{"formula": "monoclinic CrTiHf2N4", "sg": "P2/m, no. 10", "case": "+3% (100) biaxial strain", "xc": "r²SCAN+rVV10", "density of states within about 0.2 eV of the Fermi level [states/eV per atom]": 0.452, "spin polarisation near the Fermi level [%]": 12.89, "largest spin moment on one atom [μB]": 2.513}
{"formula": "Nb2W3", "sg": "Fmmm", "case": "+3% biaxial strain in the (001) plane, other dimensions held", "xc": "AM05", "density of states within about 0.2 eV of the Fermi level [states/eV per atom]": 0.566, "energy relative to the unstrained cell [meV/atom]": 51.06, "mean in-plane stress, positive in tension [GPa]": 15.55}
{"formula": "GeScSbTe4", "sg": "R3m", "case": "-1.6% biaxial strain in the (0001) plane", "xc": "LDA", "remark": "doubtful", "density of states within about 0.2 eV of the Fermi level [states/eV per atom]": 0.112}
{"formula": "monoclinic PtGe3Se2Te2", "sg": "C2/m, no. 12", "xc": "PBE", "density of states within about 0.2 eV of the Fermi level [states/eV per atom]": 0.433}
{"formula": "rhombohedral AlPtMo3Nb3", "sg": "R3, no. 146", "case": "+2% [0001] uniaxial strain, lateral dimensions fixed", "xc": "RPBE+SOC", "density of states within about 0.2 eV of the Fermi level [states/eV per atom]": 1.244}
{"formula": "trigonal CuMn2SSe2", "sg": "P3m1, no. 156", "xc": "LDA", "density of states within about 0.2 eV of the Fermi level [states/eV per atom]": 0.533, "spin polarisation near the Fermi level [%]": -12.83, "largest spin moment on one atom [μB]": 3.795}
{"formula": "TiWRu2", "sg": "P4/mmm", "xc": "AM05", "density of states within about 0.2 eV of the Fermi level [states/eV per atom]": 0.711, "mean Fermi velocity [10⁵ m/s]": 4.483}
{"formula": "orthorhombic Ni3In", "sg": "Cmmm, no. 65", "case": "same cell size and shape as PdNi3", "xc": "PBE", "density of states within about 0.2 eV of the Fermi level [states/eV per atom]": 0.992, "spin polarisation near the Fermi level [%]": -22.03, "largest spin moment on one atom [μB]": 0.230}